First-principles data

* monoclinic BaAu2Al2 (C2/m, no. 12), at 0.5 GPa: PBEsol reflectance at 589 nm 67.06 %, n(589 nm) 1.589, optical constant k at λ = 589 nm 3.549, n(193 nm) 0.903, optical constant k at λ = 193 nm 1.793
* β-beryllium monoxide, -1% uniaxial strain along [100]: r²SCANh theoretical E_gap 9.1 eV [lab value: unstrained BeO (P63mc): band gap 10.4 eV]
* tetragonal MoRh2 (I4/mmm, no. 139): PBEsol density of states within about 0.2 eV of the Fermi energy 0.816 states/eV per atom, ⟨vF⟩ 5.309 10⁵ m/s, Voigt–Reuss–Hill shear modulus 139.3 GPa, polycrystalline Young's modulus (Hill) 358.8 GPa, elastic tensor component C11 507.4 GPa, elastic tensor component C12 120.8 GPa
* MoRu4Co3 (Cmm2): PET-OMat-S (machine-learned potential) bulk modulus 241 GPa